Computed values

Formula; Symmetry; Functional; Result
tetragonal SrAu₃Ge; P4mm; r²SCAN with spin-orbit coupling; mean spin splitting at the Fermi level in r2SCAN 177 meV
monoclinic Mg₂CoMo₂O₅; C2/m; r²SCAN+U; calculated band gap 0.00 eV